- VCaO<sub>2</sub> [No. 166]: HSE06 calculated E<sub>g</sub>^dir 3.37 eV